At the r2SCAN+rVV10 level, one triplet O2 molecule in TiO$_{2}$ in the amorphous state (at the TS, bottleneck of one cell, d(center–nearest atom) = 1.35 Å in the unperturbed host, guest–host d$_{min}$ = 2.16 Å for O···Ti) (remark: a learned potential made the glass; bonds of the glass change; the search can miss sites where the gas takes an electron or reacts; what the saddle joins is unconfirmed; the gas is partly an ion, which semilocal DFT favours; some of the gas's spin passes to the glass; the barrier is only a lower bound for its path; a lower path may be missing; the top is approximate, as no saddle converged) shows a highest harmonic normal-mode frequency of the gas species with the glass network fixed of 1110 cm^-1, a 2nd highest harmonic frequency of the guest (host atoms fixed) of 350 cm^-1, a 3rd highest harmonic vibrational wavenumber of the guest in the rigid glass of 320 cm^-1, a 4th highest harmonic frequency of the guest (host atoms fixed) of 310 cm^-1 and a 5th highest harmonic frequency of the guest (host atoms fixed) of 260 cm^-1.